Simulation summary

When orthorhombic LGSe (space group Pna21) is calculated with r²SCAN+rVV10, the conduction-band density of states effective mass is 0.30 m₀, the hole DOS mass is 1.09 m₀, the smallest vertical gap to the next band up among states near the conduction band edge is 0.43 eV, the effective electron mass m_n* in the direction of lowest mass is 0.27 m₀, the largest principal value of the conduction-band effective mass tensor is 0.37 m₀ and the splitting between the spin-up and spin-down conduction band minima is 0.00 eV.

When monoclinic CuMnGaS3 (space group Cm) is calculated with r²SCAN+rVV10, the conduction-band density of states effective mass is 0.39 m₀, the hole DOS mass is 3.70 m₀, the smallest vertical gap to the next band up among states near the conduction band edge is 0.34 eV, the effective electron mass m_n* in the direction of lowest mass is 0.23 m₀, the largest principal value of the conduction-band effective mass tensor is 0.86 m₀ and the splitting between the spin-up and spin-down conduction band minima is 0.00 eV.

We ran a calculation of effective masses (r²SCAN on HSE06+D3's structure, without spin-orbit coupling) on wurtzite-stannite CZGS and found that its conduction-band density of states effective mass is 0.22 m₀, its hole DOS mass is 1.13 m₀, its mean hole effective mass m_h* is 0.89 m₀, its smallest vertical gap to the next band up among states near the conduction band edge is 0.36 eV, its effective electron mass m_n* in the direction of lowest mass is 0.21 m₀ and its largest principal value of the conduction-band effective mass tensor is 0.28 m₀.

When trigonal InSiS3 (space group P-31m) is calculated with r²SCAN, the conduction-band density of states effective mass is 0.26 m₀, the hole DOS mass is 5.24 m₀, the smallest vertical gap to the next band up among states near the conduction band edge is 0.80 eV, the effective electron mass m_n* in the direction of lowest mass is 0.24 m₀, the largest principal value of the conduction-band effective mass tensor is 0.31 m₀ and the splitting between the spin-up and spin-down conduction band minima is 0.00 eV.

We ran r²SCAN+rVV10 on stannite-type copper zinc tin sulfide and found that its conduction-band density of states effective mass is 0.11 m₀, its hole DOS mass is 1.53 m₀, its smallest vertical gap to the next band up among states near the conduction band edge is 1.62 eV, its effective electron mass m_n* in the direction of lowest mass is 0.13 m₀, its largest principal value of the conduction-band effective mass tensor is 0.14 m₀ and its splitting between the spin-up and spin-down conduction band minima is 0.00 eV.

We ran r²SCAN on hexagonal lithium niobite (space group P63/mmc) and found that its conduction-band density of states effective mass is 5.53 m₀, its hole DOS mass is 0.81 m₀, its smallest vertical gap to the next band up among states near the conduction band edge is 0.00 eV, its effective electron mass m_n* in the direction of lowest mass is 2.08 m₀, its largest principal value of the conduction-band effective mass tensor is 6.85 m₀ and its splitting between the spin-up and spin-down conduction band minima is 0.00 eV.

We ran r²SCAN+rVV10 on α-LiAlO2 (space group R-3m) and found that its conduction-band density of states effective mass is 0.54 m₀, its hole DOS mass is 7.58 m₀, its smallest vertical gap to the next band up among states near the conduction band edge is 1.82 eV, its effective electron mass m_n* in the direction of lowest mass is 0.47 m₀, its largest principal value of the conduction-band effective mass tensor is 0.73 m₀ and its splitting between the spin-up and spin-down conduction band minima is 0.00 eV.

When orthorhombic BaZn2O3 (space group Cmc21) is calculated with r²SCAN+rVV10, the conduction-band density of states effective mass is 0.32 m₀, the hole DOS mass is 4.94 m₀, the smallest vertical gap to the next band up among states near the conduction band edge is 1.37 eV, the effective electron mass m_n* in the direction of lowest mass is 0.32 m₀, the largest principal value of the conduction-band effective mass tensor is 0.33 m₀ and the splitting between the spin-up and spin-down conduction band minima is 0.00 eV.

We ran r²SCAN on Cu2ZnSiTe2S2 (space group Fmm2) and found that its conduction-band density of states effective mass is 0.33 m₀, its hole DOS mass is 0.88 m₀, its smallest vertical gap to the next band up among states near the conduction band edge is 1.57 eV, its effective electron mass m_n* in the direction of lowest mass is 0.22 m₀, its largest principal value of the conduction-band effective mass tensor is 0.51 m₀ and its splitting between the spin-up and spin-down conduction band minima is 0.00 eV.

We ran r²SCAN on Rb2PtC2 (space group P-3m1) and found that its conduction-band density of states effective mass is 1.00 m₀, its hole DOS mass is 10.80 m₀, its smallest vertical gap to the next band up among states near the conduction band edge is 0.89 eV, its effective electron mass m_n* in the direction of lowest mass is 0.14 m₀, its largest principal value of the conduction-band effective mass tensor is 0.94 m₀ and its splitting between the spin-up and spin-down conduction band minima is 0.00 eV.

When CdMnI4 (space group C2/m) is calculated with r²SCAN+rVV10, the conduction-band density of states effective mass is 0.88 m₀, the hole DOS mass is 1.40 m₀, the smallest vertical gap to the next band up among states near the conduction band edge is 0.72 eV, the effective electron mass m_n* in the direction of lowest mass is 0.32 m₀, the largest principal value of the conduction-band effective mass tensor is 6.79 m₀ and the splitting between the spin-up and spin-down conduction band minima is 0.43 eV.

We ran r²SCAN on chalcopyrite cadmium germanium phosphide (space group I-42d) and found that its conduction-band density of states effective mass is 0.10 m₀, its hole DOS mass is 0.35 m₀, its average hole effective mass (r2SCAN) is 0.34 m₀, its smallest vertical gap to the next band up among states near the conduction band edge is 0.43 eV, its effective electron mass m_n* in the direction of lowest mass is 0.10 m₀ and its largest principal value of the conduction-band effective mass tensor is 0.12 m₀.

When rhombohedral ordered In0.5Ga0.5As0.5P0.5 (space group R3m) is calculated with r²SCAN+rVV10, the conduction-band density of states effective mass is 0.07 m₀, the hole DOS mass is 0.90 m₀, the smallest vertical gap to the next band up among states near the conduction band edge is 1.23 eV, the effective electron mass m_n* in the direction of lowest mass is 0.06 m₀, the largest principal value of the conduction-band effective mass tensor is 0.12 m₀ and the splitting between the spin-up and spin-down conduction band minima is 0.00 eV.

We ran r²SCAN+rVV10 on monoclinic ZnSbO2Cl (space group P21/m) and found that its conduction-band density of states effective mass is 0.67 m₀, its hole DOS mass is 1.46 m₀, its smallest vertical gap to the next band up among states near the conduction band edge is 0.87 eV, its effective electron mass m_n* in the direction of lowest mass is 0.54 m₀, its largest principal value of the conduction-band effective mass tensor is 0.87 m₀ and its splitting between the spin-up and spin-down conduction band minima is 0.00 eV.

We ran r²SCAN+rVV10 on tetragonal Ba2MgTi3O9 (space group P4/mmm) and found that its conduction-band density of states effective mass is 1.55 m₀, its hole DOS mass is 7.82 m₀, its smallest vertical gap to the next band up among states near the conduction band edge is 0.00 eV, its effective electron mass m_n* in the direction of lowest mass is 0.51 m₀, its largest principal value of the conduction-band effective mass tensor is 2.39 m₀ and its splitting between the spin-up and spin-down conduction band minima is 0.00 eV.

We ran r²SCAN on rhombohedral Bi2TeS2 (space group R3m) and found that its conduction-band density of states effective mass is 0.28 m₀, its hole DOS mass is 0.44 m₀, its average hole effective mass (r2SCAN) is 0.43 m₀, its smallest vertical gap to the next band up among states near the conduction band edge is 0.83 eV, its effective electron mass m_n* in the direction of lowest mass is 0.24 m₀ and its largest principal value of the conduction-band effective mass tensor is 0.50 m₀.

When chalcopyrite copper aluminium diselenide is calculated with r²SCAN, the conduction-band density of states effective mass is 0.16 m₀, the hole DOS mass is 1.02 m₀, the smallest vertical gap to the next band up among states near the conduction band edge is 0.53 eV, the effective electron mass m_n* in the direction of lowest mass is 0.16 m₀, the largest principal value of the conduction-band effective mass tensor is 0.17 m₀ and the splitting between the spin-up and spin-down conduction band minima is 0.00 eV.

When BiTaO4 (space group P-1) is calculated with r²SCAN+rVV10, the conduction-band density of states effective mass is 3.37 m₀, the hole DOS mass is 2.25 m₀, the smallest vertical gap to the next band up among states near the conduction band edge is 0.02 eV, the effective electron mass m_n* in the direction of lowest mass is 0.58 m₀, the largest principal value of the conduction-band effective mass tensor is 5.35 m₀ and the splitting between the spin-up and spin-down conduction band minima is 0.00 eV.

When trigonal Sc2In4O9 (space group P-3c1) is calculated with r²SCAN, without spin-orbit coupling, at 300 K, the conduction-band density of states effective mass is 0.32 m₀ and the hole DOS mass is 2.98 m₀.

When monoclinic AgBiMo2O8 (space group C2/m) is calculated with r²SCAN+rVV10, the conduction-band density of states effective mass is 2.02 m₀, the hole DOS mass is 5.67 m₀, the smallest vertical gap to the next band up among states near the conduction band edge is 0.09 eV, the effective electron mass m_n* in the direction of lowest mass is 1.03 m₀, the largest principal value of the conduction-band effective mass tensor is 3.49 m₀ and the splitting between the spin-up and spin-down conduction band minima is 0.00 eV.

When orthorhombic ZnGeAsP (space group I212121) is calculated with r²SCAN+rVV10, the conduction-band density of states effective mass is 0.52 m₀, the hole DOS mass is 0.63 m₀, the smallest vertical gap to the next band up among states near the conduction band edge is 0.06 eV, the effective electron mass m_n* in the direction of lowest mass is 0.27 m₀, the largest principal value of the conduction-band effective mass tensor is 0.28 m₀ and the splitting between the spin-up and spin-down conduction band minima is 0.00 eV.

When orthorhombic K2ZnTiO4 (space group Pca21) is calculated with a calculation of effective masses (r²SCAN on HSE06's structure, without spin-orbit coupling), the conduction-band density of states effective mass is 0.64 m₀, the hole DOS mass is 19.15 m₀, the mean hole effective mass m_h* is 17.24 m₀, the smallest vertical gap to the next band up among states near the conduction band edge is 0.31 eV, the effective electron mass m_n* in the direction of lowest mass is 0.63 m₀ and the largest principal value of the conduction-band effective mass tensor is 0.66 m₀.

When monoclinic copper zinc silicon sulfide (space group Pc) is calculated with r²SCAN, the conduction-band density of states effective mass is 0.24 m₀, the hole DOS mass is 2.01 m₀, the smallest vertical gap to the next band up among states near the conduction band edge is 0.41 eV, the effective electron mass m_n* in the direction of lowest mass is 0.23 m₀, the largest principal value of the conduction-band effective mass tensor is 0.28 m₀ and the splitting between the spin-up and spin-down conduction band minima is 0.00 eV.

When tetragonal ordered Mg0.25Cd0.25Zn0.5Se (space group I-4) is calculated with r²SCAN+rVV10, without spin-orbit coupling, at 300 K, the conduction-band density of states effective mass is 0.15 m₀ and the hole DOS mass is 2.15 m₀.